monoclinic sodium nickel sulfide (NaNiS<sub>2</sub>) (space group #15), on the lattice of NaNiSe2 / DFT-PBEsol / mean distance to the nearest neighbour 2.386 Å / mean distance from the S site to its 2 nearest neighbours 2.170 Å
cubic cesium silver indium fluoride (Cs<sub>2</sub>AgInF<sub>6</sub>) (space group #225), on the lattice of Cs2NaInF6 / DFT-PBEsol / mean distance to the nearest neighbour 2.313 Å / mean distance from the Ag site to its 6 nearest neighbours 2.365 Å
Ti (space group Im-3m) / DFT-PBEsol (remark: doubtful) / mean distance to the nearest neighbour 2.778 Å / mean distance from the Ti site to its 8 nearest neighbours 2.778 Å
orthorhombic chromium titanium hafnium nitride (CrTi<sub>2</sub>HfN<sub>4</sub>) (space group #47), +2% biaxial strain in the (001) plane, other dimensions held / DFT-PBEsol / mean distance to the nearest neighbour 2.114 Å / shortest distance from Ti to its first shell of neighbours 2.083 Å / longest distance from Ti to its first shell of neighbours 2.207 Å
ZrW3Si4 (space group Pmm2), on the lattice of ZrTi3Si4 / DFT-PBEsol / mean distance to the nearest neighbour 2.610 Å / mean distance from the W site to its first shell of neighbours 2.770 Å
orthorhombic ordered HgS<sub>0.4</sub>Se<sub>0.4</sub>Te<sub>0.2</sub> (space group #44), on the lattice of Cd5S2Se2Te / DFT-PBEsol / mean distance to the nearest neighbour 2.585 Å / mean distance from the Hg site to its 4 nearest neighbours 2.630 Å
S1 Se1 Ta1, 2D slab / DFT-PBEsol / mean distance to the nearest neighbour 2.500 Å / height between the outermost atoms 3.181 Å / lattice constant a 3.387 Å / mean distance from the Ta site to its 6 nearest neighbours 2.522 Å
orthorhombic molybdenum boride (Mo<sub>5</sub>B<sub>6</sub>) (space group #65), on the lattice of Ta5B6 / DFT-r2SCAN / mean distance to the nearest neighbour 2.092 Å / mean distance from the Mo site to its first shell of neighbours 2.422 Å
hexagonal zinc indium scandium oxide (Zn<sub>4</sub>InScO<sub>7</sub>) (space group #194), +3% biaxial strain in the (0001) plane, other dimensions held / DFT-r2SCAN / mean distance to the nearest neighbour 2.018 Å / shortest distance from Zn to its first shell of neighbours 1.979 Å / longest distance from Zn to its first shell of neighbours 2.077 Å
KScSn2O6 (space group Amm2), on the lattice of KScTi2O6 / DFT-r2SCAN / mean distance to the nearest neighbour 2.028 Å / mean distance from the Sn site to its 4 nearest neighbours 1.942 Å
orthorhombic ordered Mg<sub>0.25</sub>Cd<sub>0.75</sub>Se (space group #38), +3% uniaxial strain along [100], other dimensions held / DFT-PBE / mean distance to the nearest neighbour 2.666 Å / shortest distance from Cd to its first shell of neighbours 2.695 Å / longest distance from Cd to its first shell of neighbours 2.718 Å
monoclinic ordered PdNiGe<sub>0.5</sub>Si<sub>1.5</sub> (space group #6), +3% shear strain between [010] and [100] / DFT-PBE / mean distance to the nearest neighbour 2.355 Å / shortest distance from Pd to its first shell of neighbours 2.403 Å / longest distance from Pd to its first shell of neighbours 2.904 Å
inverse Heusler Mn<sub>2</sub>CoAl, on the lattice of Mn2CoSi / DFT-PBE (remark: doubtful) / mean distance to the nearest neighbour 2.432 Å / mean distance from the Al site to its 8 nearest neighbours 2.432 Å
YGa3N4 (space group Pm-3m), on the lattice of YSc3N4 / DFT (LDA) / mean distance to the nearest neighbour 2.271 Å / mean distance from the Ga site to its 6 nearest neighbours 2.271 Å
rhombohedral rubidium lanthanum fluoride (RbLaF<sub>4</sub>) (space group #166), +1.6% biaxial strain in the (0001) plane, other dimensions held / DFT (LDA) / mean distance to the nearest neighbour 2.414 Å / shortest distance from Rb to its first shell of neighbours 2.760 Å / longest distance from Rb to its first shell of neighbours 3.072 Å
orthorhombic Bi1 In4 Sb3 (space group #25), +1.5% shear strain between [010] and [001] / DFT-PBEsol / mean distance to the nearest neighbour 2.833 Å / shortest distance from Sb to its first shell of neighbours 2.818 Å / longest distance from Sb to its first shell of neighbours 2.840 Å